{"formula": "HfZrSeSTe2", "sg": "C2/m", "xc": "r2SCAN+D3(BJ)", "ΔEf [eV/atom]": -1.33}
{"formula": "Sc4Al3N7", "sg": "R3m", "xc": "LDA", "remark": "doubtful: it includes the strain energy of another functional's geometry", "ΔEf [eV/atom]": -1.94}
{"formula": "Zr4Ni4LiAg", "sg": "P4/m", "xc": "PBEsol", "ΔEf [eV/atom]": -0.34}
{"formula": "Ti2Ru", "sg": "Cmcm", "xc": "BEEF-vdW", "remark": "doubtful: it includes the strain energy of another functional's geometry", "ΔEf [eV/atom]": -0.52}
{"formula": "Ca3Al2Ge4", "sg": "C2/m", "xc": "PET-OMat-S (machine-learned potential)", "ΔEf [eV/atom]": -0.49}
{"formula": "YCu2Si2", "sg": "I4/mmm", "xc": "PBEsol", "ΔEf [eV/atom]": -0.67}
{"formula": "Ag2In3", "sg": "C2/m", "xc": "r2SCAN", "ΔEf [eV/atom]": 0.00}
{"formula": "CaCuAuSiSe4", "sg": "C2", "xc": "PET-OMat-S+D3(BJ) (machine-learned potential)", "ΔEf [eV/atom]": -0.63}
{"formula": "SrPd2Au4", "sg": "I4/mmm", "xc": "r2SCAN+SOC", "remark": "doubtful: it includes the strain energy of another functional's geometry", "ΔEf [eV/atom]": -0.46}
{"formula": "Mg2Cd3S3Se2", "sg": "R3m", "xc": "PBEsol+D3", "remark": "doubtful: it includes the strain energy of another functional's geometry", "ΔEf [eV/atom]": -0.93}
{"formula": "Hf2SnSSe5", "sg": "Cm", "xc": "r2SCAN+D3(BJ)", "ΔEf [eV/atom]": -1.17}
{"formula": "RuCo4In2Ga", "sg": "I4mm", "xc": "PET-OMat-S (machine-learned potential)", "ΔEf [eV/atom]": 0.12}
{"formula": "KZnP", "sg": "P63/mmc", "xc": "MACE-MPA-0 (machine-learned potential)", "ΔEf [eV/atom]": -0.45}
{"formula": "NbNi8", "sg": "I4/mmm", "xc": "HSE06", "remark": "doubtful: it includes the strain energy of another functional's geometry", "ΔEf [eV/atom]": -0.07}
{"formula": "Cu4TiTe4", "sg": "I-42m", "xc": "GAM", "ΔEf [eV/atom]": -0.10}
{"formula": "Sc8P2TeSeS4", "sg": "C2/m", "xc": "r2SCAN", "ΔEf [eV/atom]": -1.85}
{"formula": "La2AuCu", "sg": "Pmn21", "xc": "optB86b-vdW", "remark": "doubtful: it includes the strain energy of another functional's geometry", "ΔEf [eV/atom]": -0.50}
{"formula": "KFeAgF6", "sg": "C2", "xc": "PBEsol", "ΔEf [eV/atom]": -1.97}
{"formula": "In6P4SbAs", "sg": "C222", "xc": "PBEsol", "ΔEf [eV/atom]": -0.16}
{"formula": "SrNi2P2", "sg": "I4/mmm", "xc": "HSE06", "remark": "doubtful: it includes the strain energy of another functional's geometry", "ΔEf [eV/atom]": -0.79}
{"formula": "WPt4Cu3", "sg": "I4/mmm", "xc": "BEEF-vdW", "remark": "doubtful: it includes the strain energy of another functional's geometry", "ΔEf [eV/atom]": -0.14}
{"formula": "Ba4SO3", "sg": "Cmce", "xc": "r2SCAN", "ΔEf [eV/atom]": -2.57}
{"formula": "TiNb2Co4Ge4", "sg": "Imm2", "xc": "MACE-MPA-0 (machine-learned potential)", "ΔEf [eV/atom]": -0.41}
{"formula": "CsNa2TaS4", "sg": "I-42m", "xc": "WC", "remark": "doubtful: it includes the strain energy of another functional's geometry", "ΔEf [eV/atom]": -1.19}